DFT results

| Formula | System | Method | Remark | Result |
|---|---|---|---|---|
| amorphous SiO2 with 4.1 OH per nm² | etch step (*O)2SiF2 + HCl(g) + NH3(g) → (*O)SiClF2 + *OH + NH3(g) (HCl breaking the Si-O back bond, with NH3 as the proton's relay; once the site has reacted with 1 HF), at the Si that starts bonded to F at 1.57, F at 1.58, O at 1.60 and O at 1.61 Å, whose 1.61 Å bond breaks, 1.45 nm² cell | rev-vdW-DF2//r2SCAN+rVV10 | not checked against measurements; a proton is already shared or passed in the adsorbed state; one patch of a glass that a learned potential made; one site of one small amorphous model; the surface is metastable, as it has a lower form | E_coads (both molecules before reaction, negative when bound) -2.03 eV |
| Ge(111), with one F on each top Ge atom | etch step (*Ge)3GeF + H2O(g) + H2O(g) → (*Ge)3Ge(OH) + HF(g) + H2O(g) (H2O replacing F, with a second H2O as the proton's relay), 1.25 nm² cell | HSE06-D3(BJ)//r2SCAN+rVV10 | not checked against measurements | E_coads of both molecules before reaction (negative if bound) -1.04 eV; reaction energy from the separated reactants to the separated products 0.09 eV; reaction energy to the adsorbed products, referenced to the separated reactants, excluding desorption -0.98 eV; desorption energy of the two gaseous products together 1.07 eV |